Simulation summary

Task: estimate the rev-vdW-DF2 result for a 4-layer stack of GaS in AbbA BccB CbbC AccA stacking (sites lettered from the bottom, anions in capitals) (remark: not checked against measurements).
Answer: lattice constant (fixed at the lone layer's) 3.600 Å, electrostatic potential step (vacuum above minus below) 0.0 mV and out-of-plane 2D polarization (positive upward) 0.000 pC/m